Simulation summary

a-SiO2 (4.1 OH/nm²), trichloro(cyclopentadienyl)hafnium adsorbed on a full inhibitor layer of (dimethylamino)trimethylsilane (bound by SiMe3(NMe2) + H* → SiC3H9* + C2H7N; 2.8 per nm²), 1.45 nm² supercell / transition-state theory on optB88-vdW//r2SCAN+rVV10 (remark: not checked against measurements; one patch of a glass that a learned potential made; the slab has a lower form; with estimated vibrations) / log10 of the rate constant of molecular desorption in s⁻¹ (150 °C): 10.0 / log10 of the rate constant of molecular desorption in s⁻¹ (250 °C): 11.5 / log10 of the rate constant of molecular desorption in s⁻¹ (350 °C): 12.5